Computed values

Ba$_3$SiO$_4$(O$_2$) (C2/c) was studied in r²SCAN, where its theoretical density equals 5.32 g/cm^3, its energy relative to competing phases equals 69 meV atom⁻¹ and its cohesive energy E$_c$ equals 5.62 eV per atom.
Within r²SCAN, the (011) surface plane of K$_7$SrAl$_8$O$_{15}$N (P-1) is found to have a γ$_{surf}$ of 1.15 J/m^2.
ScCo2Si2 (I4/mmm) was studied in r²SCAN, where its theoretical density equals 5.44 g/cm^3, its energy relative to competing phases equals -58 meV atom⁻¹, its cohesive energy E$_c$ equals 5.27 eV per atom and its electronic DOS g(E$_F$) equals 0.42 per eV per atom.
The (0001) surface plane of Ta$_6$CN$_2$ (P-31m) was studied in GGA-PBEsol, where its vacuum work function equals 4.81 eV.
Within r2SCAN+rVV10, the (001) surface plane of CaO$_3$ (P-42$_1$m) is found to have a γ$_{surf}$ of 0.97 J/m^2.
Within HSE, GaAlAs2O8 (P-1) is found to have a calculated lowest direct bandgap of 4.23 eV and a calculated band gap including spin-orbit coupling of 4.22 eV.
Zr$_3$SbO$_8$ (P1) was studied in r²SCAN, where its volume equals 12.2 Å^3/atom.
ordered Hf$_{0.25}$Zr$_{0.75}$C (Cmmm) was studied in r²SCAN, where its bulk elastic modulus equals 235 GPa.
Within r2SCAN+U, ScMoO$_5$ (C2/c) is found to have a theoretical density of 3.24 g/cm^3.
NaTi2TaC2O2 (R-3m) was studied in r²SCAN, where its volume equals 10.6 Å^3/atom.
Within the study of doping limits (r2SCAN, against HSE06's band edges), Ga$_2$AlN$_3$ (P-4m2) is found to have an n-type pinning energy below the CBM of -1.15 eV.
The (11-20) surface plane of Ca$_2$DyTaO$_6$ (R3) (against: GaAs) was studied in HSE06, as a correction to r2SCAN (remark: a learned potential puts a cut that couldn't be used 0.33 J/m² lower; 4f levels left out), where its IP_HSE06 equals 7.50 eV and its electron affinity (EA) from the HSE06 hybrid functional equals 1.16 eV.